{"compound": "[Hf(C₂H₃O₂)(OH)₄(H₂O)]⁻ in aqueous solution", "system": "octahedral, singlet, ligand bound by 1 carboxyl O; ligand, in any protonation state: acetate", "method": "B3LYP-D4/C-PCM with 12 explicit outer waters", "mean coordination bond length ⟨Hf–O(carboxyl)⟩ [Å]": 2.200, "average Hf–OH bond length [Å]": 2.063, "mean Hf–O(aqua) distance [Å]": 2.322, "number of hydrogen bonds accepted from the solute by outer-shell water molecules": 4, "no. of H-bonds accepted from outer H₂O": 8}
{"compound": "aqueous [Hf(C2H3O2)(OH)3(H2O)3]", "system": "capped octahedral, singlet, ligand bound by 1 carboxyl O; ligand, in any protonation state: acetate", "method": "B3LYP-D4/C-PCM with 12 explicit outer waters", "mean coordination bond length ⟨Hf–O(carboxyl)⟩ [Å]": 2.277, "average Hf–OH bond length [Å]": 2.075, "mean Hf–O(aqua) distance [Å]": 2.272, "number of hydrogen bonds accepted from the solute by outer-shell water molecules": 6, "no. of H-bonds accepted from outer H₂O": 7}